formula; space group; system; method; shortest P-Ni interatomic distance [Å]; P offset from the closest perfect-lattice Si position (a vacancy) [Å]
trinickel silicide; Pm-3m, cubic; P trapped at a vacancy of Si, P in 12-fold Ni coordination; r2SCAN meta-GGA; 2.44; 0.00